Simulation summary

DFT-PBE run on WTe2, sheet finished: computed width of the largest electronic gap close to EF = 1.219 eV, computed E_gap (HOMO-LUMO) = 1.219 eV
PBE0 run on triclinic BiSb3S2Te4 in P1 finished: computed width of the largest electronic gap close to EF = 1.115 eV, computed E_gap (HOMO-LUMO) = 1.115 eV
PBE+D3 run on hexagonal InGaS2 in P-6m2, P_S center (next to 3 Ga), 6.25% P (remark: doubtful: the moment doesn't fit the electron count, so bands are partly filled on this k-mesh) finished: computed width of the largest electronic gap close to EF = 0.693 eV, computed E_gap (HOMO-LUMO) = 0.000 eV
DFT-HSE06 run on trigonal WMoSeTe3 in P3m1 finished: computed width of the largest electronic gap close to EF = 1.113 eV, computed E_gap (HOMO-LUMO) = 1.113 eV
HSE03 run on thortveitite-type Y2Si2O7 finished: computed width of the largest electronic gap close to EF = 6.255 eV, computed E_gap (HOMO-LUMO) = 6.255 eV
DFT-r2SCAN run on sphalerite (ZnS), Cu_Zn center, 25% Cu (remark: doubtful: the cells may be in different spin or electronic states, so their differences needn't come from the stated change) finished: computed width of the largest electronic gap close to EF = 2.359 eV [experiment: undoped ZnS (sphalerite, F-43m): band gap = 3.6 eV]
DFT-HSE06 run on Ge2S3Se, Te_S center (site 2 of 3) in a sheet, 1 in 18 finished: computed width of the largest electronic gap close to EF = 0.838 eV, computed E_gap (HOMO-LUMO) = 0.838 eV
DFT-PBE run on CaLa2SnO6 in R-3, In substituting for Sn, 1 in 4 finished: computed width of the largest electronic gap close to EF = 3.827 eV, computed E_gap (HOMO-LUMO) = 0.000 eV
LAK run on ZnInGaTe4 in I-4 finished: computed width of the largest electronic gap close to EF = 1.405 eV, computed E_gap (HOMO-LUMO) = 1.405 eV
RPBE run on monoclinic LaYO3 in P21/m, V_La^{0} center, 30-atom cell finished: computed width of the largest electronic gap close to EF = 3.977 eV, computed E_gap (HOMO-LUMO) = 0.000 eV
revPBE run on tetragonal InGa2P3 in I-4m2, Ge_Ga center, 1 in 10 finished: computed width of the largest electronic gap close to EF = 1.036 eV, computed E_gap (HOMO-LUMO) = 0.000 eV
DFT-r2SCAN run on w-BN in P63mc finished: computed width of the largest electronic gap close to EF = 5.707 eV, computed E_gap (HOMO-LUMO) = 5.707 eV [experiment: BN (hexagonal (α-BN), P63/mmc): band gap = 6.0 eV (approximate)]
optB88-vdW run on tungstenite (WS2) in P63/mmc, Cl_S center, under +3% of biaxial strain in the (0001) plane, 1 in 16 (remark: doubtful) finished: computed width of the largest electronic gap close to EF = 0.456 eV [experiment: undoped WS2 (layer-type, P63/mmc): band gap = 1.35 eV]
DFT-HSE06 run on tetragonal Pb2HfTiO6 in P4mm, O_i^{0} center, 30-atom cell finished: computed width of the largest electronic gap close to EF = 3.740 eV, computed E_gap (HOMO-LUMO) = 3.740 eV
GFN1-xTB (tight binding) run on rhombohedral SnSi6C7 in R3m, P_C center (site 4 of 7), 4.76% P finished: computed width of the largest electronic gap close to EF = 1.239 eV, computed E_gap (HOMO-LUMO) = 0.000 eV
PBE+D3(BJ) run on monoclinic Si2GeN4 in P21/m, S_N center (site 4 of 4), 1 in 16 finished: computed width of the largest electronic gap close to EF = 1.356 eV, computed E_gap (HOMO-LUMO) = 0.487 eV